Calculated properties

- amorphous InGaZnO₄ with a low mass density of 5.53 g cm⁻³, O atom (of a hydroxyl; neighbours Zn at 2.05 Å (which has 4 O), In at 2.12 Å (5 O); H at 0.967 Å; 0.97 Å from the defect) at interstitial H (charge +1; as a hydroxyl; nearest metals In at 2.5 Å, Zn at 2.6 Å, Zn at 2.8 Å, Ga at 2.9 Å and Zn at 3.2 Å), convolved with a 1 eV broadening function, energies calibrated on the observed peak of ZnO: r²SCAN with half a core hole (remark: not checked against measurements; a learned potential made the glass) maximum cross-section σ_max of the 1st of 3 O K-edge absorption peaks 1.18 Mb, peak absorption cross section at the oxygen K edge (2nd peak out of 3) 0.89 Mb, O K-edge absorption cross section at the 3rd of 3 peaks 0.47 Mb
- gallium zinc oxide (amorphous, 1 Ga per 1 Zn), O atom (neighbours Ga at 1.89 Å (which has 5 O), Ga at 1.91 Å (5 O), Zn at 2.09 Å (4 O), Zn at 2.32 Å (5 O); 3.71 Å from the defect) at an O vacancy (charge +2; the missing O was bonded to 1 Ga and 3 Zn; nearest metals Ga at 2.1 Å, Zn at 2.7 Å, Zn at 2.8 Å, Zn at 2.9 Å and Ga at 3.2 Å), convolved with a 1 eV broadening function, energies calibrated on the observed peak of ZnO: r²SCAN with a full core hole (remark: not checked against measurements; a learned potential made the glass; includes a lasting rearrangement of the glass) maximum cross-section σ_max of the 1st of 2 O K-edge absorption peaks 1.29 Mb, peak absorption cross section at the oxygen K edge (2nd peak out of 2) 0.69 Mb
- gallium zinc oxide (amorphous, 1 Ga per 5 Zn), O atom (neighbours Zn at 1.87 Å (which has 4 O), Ga at 1.87 Å (3 O), Zn at 1.91 Å (4 O); 2.42 Å from the defect) at an O vacancy (charge 0; the missing O was bonded to 1 Ga and 3 Zn; nearest metals Ga at 1.5 Å, Zn at 1.6 Å, Zn at 2.7 Å, Zn at 2.8 Å and Zn at 3.1 Å), convolved with a 1 eV broadening function, energies calibrated on the observed peak of ZnO: r²SCAN with half a core hole (remark: not checked against measurements; a learned potential made the glass) maximum cross-section σ_max of the 1st of 3 O K-edge absorption peaks 1.14 Mb, peak absorption cross section at the oxygen K edge (2nd peak out of 3) 0.92 Mb, O K-edge absorption cross section at the 3rd of 3 peaks 0.68 Mb